| Crystal | Space group | System | Method | Remark | Result |
|---|---|---|---|---|---|
| amorphous gallium zinc oxide with an atomic Ga:Zn ratio of 2:1 | - | Zn atom (with a share of the trapped electrons; neighbours O at 1.90, 2.01 and 2.46 Å; nearest metal Ga at 2.36 Å; 2.55 Å from the defect) at interstitial H (charge -1; as a hydroxyl; nearest metals Ga at 2.4 Å, Zn at 2.5 Å, Zn at 2.6 Å, Zn at 2.6 Å and Ga at 2.7 Å) | HSE06 ΔSCF on r2SCAN geometries | not checked against measurements; a learned potential made the glass; metals trap two of the electrons; includes a lasting rearrangement of the glass; without the cell's charged background, about 0.2 eV higher per unit of positive charge | core-level Zn 2p binding-energy shift (relative to its element's mean in the defect-free film) -0.09 eV |
| amorphous indium zinc oxide with an atomic In:Zn ratio of 1:5 | - | Zn atom (neighbours O at 1.94, 2.01 and 2.04 Å; H at 1.66 Å; nearest metal Zn at 2.73 Å; 1.66 Å from the defect) at an O vacancy holding two H (charge 0; as two H on metals; the missing O was bonded to 4 Zn; nearest metals Zn at 1.9 Å, Zn at 1.9 Å, Zn at 2.3 Å, Zn at 2.4 Å and Zn at 3.1 Å) | LAK ΔSCF on r2SCAN geometries | not checked against measurements; a learned potential made the glass | core-level Zn 2p binding-energy shift (relative to its element's mean in the defect-free film) 0.44 eV |
| beta-Ga2O3 | - | F-Zn pair (F_{O}–Zn_{Ga}), charge 0, on the O site with 3 Ga at 1.84 to 1.94 Å and the Ga site with 4 O at 1.84 to 1.87 Å, atom: Zn with 3 O at 1.87 to 1.90 Å and 1 F at 2.09 Å, part of the defect | HSE06 ΔSCF on r2SCAN geometries | such values missed their lab check, which had only other elements | core-level Zn 2p binding-energy shift (relative to Zn on Ga's site at charge -1) 1.01 eV |
| amorphous In-Ga-Zn-O (In:Ga:Zn = 1:1:4) | - | Zn atom (with a share of the trapped electrons; neighbours O at 2.03, 2.06 and 2.06 Å; nearest metal Zn at 2.45 Å; 2.31 Å from the defect) at interstitial H (charge -1; as a hydroxyl; nearest metals Zn at 2.3 Å, Zn at 2.5 Å, Zn at 2.5 Å, Zn at 2.6 Å and Zn at 2.9 Å) | HSE06 ΔSCF on r2SCAN geometries | not checked against measurements; a learned potential made the glass; metals trap two of the electrons, and in HSE06 such forms are almost never as stable as charge +1; includes a lasting rearrangement of the glass; without the cell's charged background, about 0.2 eV higher per unit of positive charge | core-level Zn 2p binding-energy shift (relative to its element's mean in the defect-free film) 0.24 eV |
| amorphous indium zinc oxide with an atomic In:Zn ratio of 2:1 | - | Zn atom (neighbours O at 1.94, 1.98, 1.98 and 2.01 Å; nearest metal In at 2.95 Å), defect-free quenched configuration #6 | LAK ΔSCF on r2SCAN geometries | not checked against measurements; a learned potential made the glass | core-level Zn 2p binding-energy shift (relative to its element's mean in the defect-free film) 0.06 eV |
| amorphous In-Ga-Zn-O (In:Ga:Zn = 1:3:6) | - | Zn atom (with a share of the trapped electrons; neighbours O at 1.90, 1.99 and 2.07 Å; nearest metal Ga at 2.38 Å; 4.61 Å from the defect) at an O vacancy holding one H (charge -1; as H on metal; the missing O was bonded to 2 Ga and 1 Zn; nearest metals Ga at 1.7 Å, Zn at 1.9 Å, Ga at 2.5 Å, Zn at 3.2 Å and Ga at 3.3 Å) | r2SCAN ΔSCF | not checked against measurements; a learned potential made the glass; it may ionize in a larger cell; metals trap two of the electrons, and in HSE06 such forms are almost never as stable as charge +1; without the cell's charged background, about 0.2 eV higher per unit of positive charge | core-level Zn 2p binding-energy shift (relative to its element's mean in the defect-free film) -0.63 eV |
| 2H-AlN | - | Zn-Zr pair (Zn_{Al}–Zr_{Al}), charge 0, atom: Zn with 4 N at 2.00 to 2.06 Å, part of the defect | r2SCAN ΔSCF | such values missed their lab check, which had only other elements | core-level Zn 2p binding-energy shift (relative to Zn on Al's site at charge -1) 0.63 eV; initial-state part of the Zn 2p shift (relative to Zn on Al's site at charge -1) 0.71 eV; final-state (screening) part of the Zn 2p shift (relative to Zn on Al's site at charge -1) -0.08 eV |
| amorphous InGaZnO4 | - | Zn atom (with a share of the trapped electrons; neighbours O at 1.98 and 2.19 Å; H at 1.70 Å; nearest metal Ga at 2.51 Å; 1.42 Å from the defect) at an O vacancy with one H 2.1 Å away (charge -1; as H on metal; the missing O was bonded to 1 Ga and 2 Zn; the metals nearest to the vacant site are Zn at 1.4 Å, Ga at 1.6 Å, Zn at 2.8 Å, Zn at 3.4 Å and Zn at 3.6 Å) | r2SCAN ΔSCF | not checked against measurements; a learned potential made the glass; metals trap two of the electrons, and in HSE06 such forms are almost never as stable as charge +1; without the cell's charged background, about 0.2 eV higher per unit of positive charge | core-level Zn 2p binding-energy shift (relative to its element's mean in the defect-free film) -0.07 eV |
| amorphous In-Ga-Zn oxide (In:Ga:Zn = 3:1:1) | - | Zn atom (with a share of the trapped electrons; neighbours O at 1.96 and 2.06 Å; nearest metal Zn at 2.51 Å; 1.87 Å from the defect) at an O vacancy with one H 2.1 Å away (charge -1; as H on metal; the missing O was bonded to 1 In and 3 Zn; the metals nearest to the vacant site are Zn at 1.6 Å, Zn at 1.9 Å, In at 2.0 Å, Zn at 2.7 Å and Zn at 3.3 Å) | r2SCAN ΔSCF | not checked against measurements; a learned potential made the glass; it may ionize in a larger cell; metals trap two of the electrons, and in HSE06 such forms are almost never as stable as charge +1; without the cell's charged background, about 0.2 eV higher per unit of positive charge | core-level Zn 2p binding-energy shift (relative to its element's mean in the defect-free film) 0.27 eV |
| amorphous gallium zinc oxide with an atomic Ga:Zn ratio of 1:5 | - | Zn atom (with a share of the trapped electrons; neighbours O at 1.94 and 2.19 Å; nearest metal Zn at 2.51 Å; 3.98 Å from the defect) at interstitial H (charge -1; as a hydroxyl; nearest metals Zn at 2.3 Å, Zn at 2.5 Å, Zn at 2.8 Å, Zn at 3.0 Å and Zn at 3.4 Å) | r2SCAN ΔSCF | not checked against measurements; a learned potential made the glass; metals trap two of the electrons, and in HSE06 such forms are almost never as stable as charge +1; includes a lasting rearrangement of the glass; without the cell's charged background, about 0.2 eV higher per unit of positive charge | core-level Zn 2p binding-energy shift (relative to its element's mean in the defect-free film) 0.26 eV |
| amorphous gallium zinc oxide with an atomic Ga:Zn ratio of 1:1 | - | Zn atom (neighbours O at 1.84, 1.86 and 2.05 Å; nearest metal Zn at 2.67 Å; 2.53 Å from the defect) at an O vacancy (charge +2; the missing O was bonded to 2 Ga and 1 Zn; nearest metals Ga at 2.0 Å, Ga at 2.1 Å, Zn at 2.5 Å, Ga at 3.3 Å and Ga at 3.4 Å) | LAK ΔSCF on r2SCAN geometries | not checked against measurements; a learned potential made the glass; without the cell's charged background, about 0.2 eV higher per unit of positive charge | core-level Zn 2p binding-energy shift (relative to its element's mean in the defect-free film) 0.99 eV |
| amorphous indium zinc oxide with an atomic In:Zn ratio of 1:3 | - | Zn atom (with a share of the trapped electrons; neighbours O at 1.98, 2.01 and 2.08 Å; nearest metal In at 2.68 Å; 1.86 Å from the defect) at an O vacancy holding one H (charge -1; as H on metal; the missing O was bonded to 1 In and 3 Zn; nearest metals Zn at 1.9 Å, Zn at 2.0 Å, Zn at 2.1 Å, In at 2.2 Å and Zn at 3.1 Å) | HSE06 ΔSCF on r2SCAN geometries | not checked against measurements; a learned potential made the glass; it may ionize in a larger cell; metals trap two of the electrons, and in HSE06 such forms are almost never as stable as charge +1; without the cell's charged background, about 0.2 eV higher per unit of positive charge | core-level Zn 2p binding-energy shift (relative to its element's mean in the defect-free film) -0.30 eV |
| amorphous In-Ga-Zn-O (In:Ga:Zn = 2:1:1) | - | Zn atom (with a share of the trapped electrons; neighbours O at 1.88, 2.04 and 2.27 Å; nearest metal In at 2.80 Å; 1.6 Å from the defect) at an O vacancy with one H 2.6 Å away (charge -1; as H on metal; the missing O was bonded to 2 In and 2 Zn; the metals nearest to the vacant site are Zn at 1.6 Å, In at 1.9 Å, In at 2.1 Å, Zn at 2.5 Å and Zn at 3.5 Å) | r2SCAN ΔSCF | not checked against measurements; a learned potential made the glass; metals trap two of the electrons, and in HSE06 such forms are almost never as stable as charge +1; without the cell's charged background, about 0.2 eV higher per unit of positive charge | core-level Zn 2p binding-energy shift (relative to its element's mean in the defect-free film) 0.41 eV |
| cubic ZnSe | - | selenium divacancy (V_{Se}–V_{Se}), charge +2, atom: Zn with 2 Zn at 2.57 to 3.28 Å and 2 Se at 2.58 to 2.75 Å, part of the defect | HSE06 ΔSCF on r2SCAN geometries | such values missed their lab check, which had only other elements | core-level Zn 2p binding-energy shift (relative to the perfect crystal) 0.78 eV |
| amorphous In-Ga-Zn-O (In:Ga:Zn = 1:1:2) | - | Zn atom (with a share of the trapped electrons; neighbours O at 1.93, 1.95 and 1.98 Å; nearest metal Ga at 2.47 Å; 1.49 Å from the defect) at an O vacancy (charge 0; the missing O was bonded to 2 Ga and 1 Zn; nearest metals Zn at 1.5 Å, Ga at 1.8 Å, Ga at 2.1 Å, Zn at 3.1 Å and Zn at 3.3 Å) | r2SCAN ΔSCF | not checked against measurements; a learned potential made the glass; includes a lasting rearrangement of the glass | core-level Zn 2p binding-energy shift (relative to its element's mean in the defect-free film) -0.53 eV |
| amorphous In-Ga-Zn oxide (In:Ga:Zn = 1:4:1) | - | Zn atom (neighbours O at 1.90, 1.96, 1.98 and 2.10 Å; nearest metal Ga at 2.89 Å; 2.66 Å from the defect) at an O vacancy (charge +2; the missing O was bonded to 2 Ga and 1 Zn; nearest metals Ga at 1.6 Å, Ga at 2.4 Å, Zn at 2.7 Å, Ga at 3.0 Å and Ga at 3.5 Å) | HSE06 ΔSCF on r2SCAN geometries | not checked against measurements; a learned potential made the glass; includes a lasting rearrangement of the glass; without the cell's charged background, about 0.2 eV higher per unit of positive charge | core-level Zn 2p binding-energy shift (relative to its element's mean in the defect-free film) 0.76 eV |
| amorphous gallium zinc oxide with an atomic Ga:Zn ratio of 1:2 | - | Zn atom (with a share of the trapped electrons; neighbours O at 1.98, 2.10 and 2.16 Å; nearest metal Zn at 2.37 Å; 3.68 Å from the defect) at interstitial H (charge -1; as a hydroxyl; nearest metals Ga at 2.3 Å, Zn at 2.4 Å, Ga at 2.6 Å, Ga at 2.7 Å and Zn at 2.8 Å) | HSE06 ΔSCF on r2SCAN geometries | not checked against measurements; a learned potential made the glass; it may ionize in a larger cell; metals trap two of the electrons, and in HSE06 such forms are almost never as stable as charge +1; without the cell's charged background, about 0.2 eV higher per unit of positive charge | core-level Zn 2p binding-energy shift (relative to its element's mean in the defect-free film) -0.84 eV |
| zinc blende ZnS | F-43m | vacancy-H pair (V_{S}–H_{i}), charge -1, atom: Zn with 3 S at 2.43 to 2.69 Å and 1 Zn at 2.44 Å, 1.9 Å from the defect | HSE06 ΔSCF on r2SCAN geometries | such values missed their lab check, which had only other elements | core-level Zn 2p binding-energy shift (relative to the perfect crystal) -1.01 eV |
| amorphous gallium zinc oxide with an atomic Ga:Zn ratio of 5:1 | - | Zn atom (neighbours O at 1.99, 2.01, 2.04, 2.06 and 2.36 Å; nearest metal Ga at 2.97 Å; 3.09 Å from the defect) at interstitial H (charge +1; as a hydroxyl; nearest metals Ga at 2.4 Å, Ga at 2.4 Å, Ga at 2.5 Å, Ga at 2.9 Å and Zn at 3.1 Å) | LAK ΔSCF on r2SCAN geometries | not checked against measurements; a learned potential made the glass; without the cell's charged background, about 0.2 eV higher per unit of positive charge | core-level Zn 2p binding-energy shift (relative to its element's mean in the defect-free film) 0.23 eV |
| amorphous In-Ga-Zn-O (In:Ga:Zn = 1:2:1) | - | Zn atom (neighbours O at 1.86, 1.96, 1.97 and 2.11 Å; nearest metal Zn at 2.68 Å; 3.55 Å from the defect) at interstitial H (charge +1; as a hydroxyl; nearest metals Ga at 2.3 Å, In at 2.6 Å, Ga at 2.8 Å, Ga at 2.8 Å and Ga at 2.9 Å) | LAK ΔSCF on r2SCAN geometries | not checked against measurements; a learned potential made the glass; without the cell's charged background, about 0.2 eV higher per unit of positive charge | core-level Zn 2p binding-energy shift (relative to its element's mean in the defect-free film) 0.56 eV |
| wurtzite GaN | P63mc | As on N's site next to Zn on Ga's site, charge -1, atom: Zn with 3 N at 2.00 Å and 1 As at 2.26 Å, part of the defect | HSE06 ΔSCF on r2SCAN geometries | such values missed their lab check, which had only other elements | core-level Zn 2p binding-energy shift (relative to Zn on Ga's site at charge -1) 0.16 eV |
| a-SiO2 on a-InGaZnO4 | - | Zn atom (bonded to 4 O at 1.88 to 2.05 Å; 2.5 Å from the defect's centre; 0.6 Å into the amorphous InGaZnO4 from the interface) at interstitial H (charge +1; 0.6 Å into the amorphous SiO2 from the interface) in a stack | r2SCAN ΔSCF on HSE06 geometries | atoms' shifts narrowly missed their lab check; one small model of the interface | core-level Zn 2p binding-energy shift (relative to the mean line inside the amorphous InGaZnO4 without the defect) 0.96 eV |
| amorphous In-Zn oxide (In:Zn = 1:1) | - | metal with a share of the trapped electrons at interstitial H (charge -1; with two electrons trapped on metals) | LAK ΔSCF on r2SCAN geometries | not checked against measurements; a learned potential made the glass; without the cell's charged background, about 0.2 eV higher per unit of positive charge; most sites may ionize in a larger cell; most sites include a lasting rearrangement of the glass; most sites are probably less stable than at charge +1 | core-level Zn 2p binding-energy shift (relative to its element's mean in the defect-free film, mean over 13 sites where that is Zn) -0.13 eV; core-level Zn 2p binding-energy shift (relative to its element's mean in the defect-free film, lowest of 13 sites where that is Zn) -0.47 eV; core-level Zn 2p binding-energy shift (relative to its element's mean in the defect-free film, highest of 13 sites where that is Zn) 0.35 eV |
| amorphous In-Ga-Zn-O (In:Ga:Zn = 3:2:1) | - | Zn atom (neighbours O at 1.83, 1.91 and 2.05 Å; nearest metal Ga at 3.13 Å; 2.4 Å from the defect) at an O vacancy (charge +2; the missing O was bonded to 2 In, 1 Ga and 1 Zn; nearest metals In at 2.3 Å, In at 2.3 Å, Ga at 2.3 Å, Zn at 2.4 Å and Ga at 3.6 Å) | r2SCAN ΔSCF | not checked against measurements; a learned potential made the glass; includes a lasting rearrangement of the glass; without the cell's charged background, about 0.2 eV higher per unit of positive charge | core-level Zn 2p binding-energy shift (relative to its element's mean in the defect-free film) 1.34 eV |